First-principles data

Compound; Space group; Functional; Result
ZnCo3Fe8O16; P-4m2; r²SCAN+U; cell volume per atom 10.8 Å^3/atom
rubidium scandium double tungstate; P-3m1; r2SCAN; electron band mass 1.30 m_0